With TASK, we obtain for Cd$_2$GeS$_4$ in I-4 a theoretical VBM–CBM gap of 3.1 eV.
With DFT-HSE06, we obtain for RaY2NiO5 in Immm a theoretical VBM–CBM gap of 3.9 eV.
With DFT-HSE06, we obtain for Mg$_3$In$_2$Se$_6$ in P-3m1 a theoretical VBM–CBM gap of 1.5 eV.
Calculations on ScInF6 in R-3 with DD-r2SCANH with spin-orbit coupling yield a theoretical VBM–CBM gap of 12.0 eV.
With DFT-HSE06, we obtain for Cd$_3$Te$_2$S in P3m1 a theoretical VBM–CBM gap of 1.0 eV.
With DD-r2SCANH with spin-orbit coupling, we obtain for 2H-CuAlO2 in P63/mmc a theoretical VBM–CBM gap of 4.0 eV.
With DFT-r2SCAN, we obtain for VMo in Cmmm a theoretical VBM–CBM gap of 0.0 eV.
With DFT-HSE06, we obtain for Cs3BP2 in C2/c a theoretical VBM–CBM gap of 2.4 eV.
With HSEsol, we obtain for AgSbS in Pnma a theoretical VBM–CBM gap of 0.7 eV.
With r2SCANh, we obtain for spinel zinc indate a theoretical VBM–CBM gap of 2.8 eV.
Calculations on zinc-blende mercury(II) selenide in F-43m with r2SCAN+rVV10 yield a theoretical VBM–CBM gap of 0.0 eV. In experiments on HgSe (F-43m), the band gap is 0.0 eV (zero-gap material).
Calculations on LaInO in P4/nmm with DFT-HSE06 yield a theoretical VBM–CBM gap of 0.0 eV.